Computed values

formula & symmetry & system & experimental value & theory & remark & result \\
\hline
rhombohedral potassium niobium oxide & - & - & - & DFT-PBEsol & - & G_VRH 49.72 GPa; E_VRH 132.7 GPa; elastic stiffness constant C11 241.0 GPa; elastic stiffness constant C12 95.84 GPa; elastic stiffness constant C13 73.41 GPa \\
HfMoVC2 & R3m & - & - & DFT-r2SCAN & - & min. optical phonon freq. at Γ (imag. as negative) 112.9 cm^-1 \\
iron pyrite (FeS2) & - & - & - & DFT-PBEsol & doubtful: the gap is so narrow that the bands may be inverted & CBM effective mass 0.34 m0 \\
ZnO & F-43m & +1% biaxial strain in the (001) plane & - & PET-OMAD-S+D3(BJ) (machine-learned potential) & - & strain energy E_s 0.706 meV/atom; mean biaxial stress (tension positive) 0.931 GPa \\
rock-salt titanium mononitride & - & P = 3 GPa & TiN (Fm-3m) at ambient pressure: plasma energy = 7 eV & DFT-PBEsol & - & density of states within about 0.2 eV of the Fermi energy 0.398 states/eV per atom; ⟨v_F⟩ 7.383 10⁵ m/s; Drude ħω_p (rms average over x, y and z) 7.980 eV; bulk resistivity × MFP, directional mean 5.923 10⁻¹⁶ Ω m² \\
TaWNbRu & F-43m & - & - & MACE-MPA-0 (machine-learned potential) & - & K_0 327 GPa \\
Zr3HfN4 & Cmmm & - & - & DFT-PBEsol & - & formation energy -1.9 eV/atom \\
altaite (lead(II) telluride) & - & P = 3 GPa & PbTe (NaCl type, Fm-3m) at ambient pressure: bulk modulus = 41.1 GPa (single crystal, 298 K, ultrasonic) & DFT (LDA) & - & K_0 63 GPa \\
cadmium selenide & P63/mmc & - & CdSe (hexagonal, P63mc): formation enthalpy = -144.8 kJ/mol (298 K) & PBE+D3 & - & formation energy -0.5 eV/atom \\
B2 RhAl & Pm-3m & - & - & DFT-r2SCAN & - & average volume per atom 13 Å³ per atom \\
Cu2PdH2 & I4/mmm & same cell size and shape as Li2PdH2 & - & DFT-PBEsol & - & density of states within about 0.2 eV of the Fermi energy 0.251 states/eV per atom; Drude ħω_p (rms average over x, y and z) 4.678 eV; in-plane Drude plasma frequency 5.130 eV; c-axis Drude plasma frequency 3.607 eV; bulk resistivity × MFP, directional mean 14.38 10⁻¹⁶ Ω m²; product of resistivity and electron mean free path in the ab plane 11.28 10⁻¹⁶ Ω m² \\
AlB2-type niobium diboride & - & under uniaxial strain of -1% in the [0001] direction & - & WC & - & average volume per atom 9 Å³ per atom \\